DFT results

Crystal  System  Method  Remark  E_ads of the molecule (negative = bound) [eV]
pristine W(110)  bis(ethylcyclopentadienyl)ruthenium adsorbed on a full inhibitor layer of pyridine (bound by pyridine → C5H4N* + ½ H2; 4.7 per nm²), cell footprint 1.48 nm²  rev-vdW-DF2//r²SCAN+rVV10  not checked against measurements  -0.65
pristine Mo(110)  tetrakis(dimethylamido)molybdenum adsorbed, cell footprint 1.12 nm²  rev-vdW-DF2//r²SCAN+rVV10  this method missed its lab check on desorption; the adsorbed molecule has a nearly broken bond  -3.89
clean TiN(100) surface  WCl5 adsorbed on a full inhibitor layer of butanethiol (bound by BuSH → C4H9S* + ½ H2; 5.6 per nm²), cell footprint 1.78 nm²  rev-vdW-DF2//r²SCAN+rVV10  not checked against measurements; the reference layer relaxed to a lower form  -0.56
pristine Ru(0001)  RuO4 adsorbed on a full inhibitor layer of pyridine (bound by pyridine → pyridine*; 2.5 per nm²), cell footprint 1.57 nm²  r²SCAN+rVV10  not checked against measurements  -2.98
SiOCH, modeled as methylated amorphous SiO2 with 2.8 Si-CH3 and 1.4 OH per nm²  SiH2I2 adsorbed on a full inhibitor layer of (dimethylamino)trimethylsilane (bound by SiMe3(NMe2) + H* → SiC3H9* + C2H7N; 0.7 per nm²), cell footprint 1.45 nm²  optB88-vdW//r²SCAN+rVV10  not checked against measurements; one patch of a glass that a learned potential made; the slab may have a lower form  -0.72
a-Al2O3 slab with 7.2 surface OH per nm²  butylsilane adsorbed, cell footprint 1.11 nm²  rev-vdW-DF2//r²SCAN+rVV10  not checked against measurements; includes a surface proton's move; one patch of a glass that a learned potential made; the slab has a lower form  -0.66
pristine Cu(111)  Hf(NO3)4 adsorbed on a full inhibitor layer of acetic acid (bound by AcOH → C2H3O2* + ½ H2; 6.7 per nm²), less one molecule per cell,, cell footprint 1.48 nm²  optB88-vdW//r²SCAN+rVV10  not checked against measurements  -0.95
a-Si3N4 surface bearing 4.3 NH2 groups and 4.3 NH groups per nm²  HfCl4 adsorbed on a full inhibitor layer of acetic acid (bound by AcOH + NH2* → C2H3O2* + NH3; 4.3 per nm²), less one molecule per cell,, cell footprint 1.16 nm²  optB88-vdW//r²SCAN+rVV10  not checked against measurements; one patch of a glass that a learned potential made; the slab has a lower form  -2.05
Mo(CO)6-treated amorphous Ta2O5 (4.7 OH/nm², Mo(CO)5 adsorbed, CO released)  H2 adsorbed, cell footprint 1.27 nm²  HSE06-D3(BJ)//r²SCAN+rVV10  not checked against measurements; one patch of a glass that a learned potential made; the slab has a lower form  -0.14
a-TiO2 slab with 4.1 surface OH per nm²  MoO2Cl2 adsorbed on a full inhibitor layer of acetic acid (bound by AcOH + OH* → C2H3O2* + H2O; 4.1 per nm²), less one molecule per cell,, cell footprint 1.46 nm²  r²SCAN+rVV10  not checked against measurements; one patch of a glass that a learned potential made  -1.00